Computed values

(01$\bar{1}$2) Sr$_2$LaN$_2$Cl surface (space group P$\bar{3}$m1); r²SCAN; valence band maximum below the vacuum level: 2.73 eV
beta-GaS; r2SCAN+rVV10; sliding barrier ΔE$_{slide}$: 1.35 meV/Å²; barrier height for layer gliding (at the higher-barrier gap where there are two): 1.35 meV/Å²
BiAs$_3$O$_6$ (space group R$\bar{3}$m); HSE06; theoretical band gap E$_g$: 4.74 eV
LiAl$_2$AsS$_2$ (space group Cmc2$_1$), phosphorus-on-sulfur substitution (PS); the study of a defect (r2SCAN, against HSE06's band edges, with one trapped carrier's self-interaction removed); defect formation energy at mid-gap under the most favorable growth conditions: 0.70 eV
Bi13O20 (space group I23); r²SCAN; density ρ: 9.17 g cm⁻³; decomposition energy (negative if stable): 24 meV atom⁻¹; atomization energy per atom: 3.87 eV atom⁻¹
(11$\bar{1}$) ordered Cs$_{0.5}$Na$_{0.5}$AlTeS surface (space group C2/c), against: water; r2SCAN+rVV10 (remark: a learned potential puts a cut that couldn't be used 0.18 J/m² lower); semilocal IP: 5.02 eV; depth of the conduction band minimum below the vacuum level in semilocal DFT: 2.55 eV
PbHg$_2$S$_2$O$_6$F$_8$ (space group P$\bar{3}$); HSE06+D3; theoretical min. direct gap: 4.09 eV; theoretical energy gap including spin-orbit interaction: 3.24 eV; density ρ: 5.23 g cm⁻³; decomposition energy (negative if stable): 16 meV atom⁻¹
cinnabar (HgS); r2SCAN+rVV10; weighted surface energy γ̄ (Wulff shape): 0.37 J m⁻²; dominant facet family's share of the equilibrium crystal shape (ECS) area: 46 %; flatness of the Wulff construction: 1; equilibrium crystal shape (ECS) elongation: 1.55; Wulff crystal sphericity: 0.89; formation energy at a particle size of 5 nm: -0.167 eV atom⁻¹
BaNiAs2 (space group Cmcm); r²SCAN; average volume per atom: 21.6 Å3/atom
Cu2Ti3O7 (space group P-1); r2SCAN+U; magnetic moment: 0.00 μB/atom
In3RhO6 (space group Ia-3), ion: O, by: vacancy, directions: 1; a search for hops corrected in HSE06 (with a learned potential, which alone relaxed some or all structures) (remark: here with no correction for the supercell's size); activation energy for oxygen migration by the vacancy mechanism along the most favourable path, calculated with HSE06: 1.08 eV
Ba$_5$Ru$_2$O$_9$(O$_2$) (space group C2/c), (001) facet; r2SCAN+rVV10; valence band maximum below the vacuum level: 2.88 eV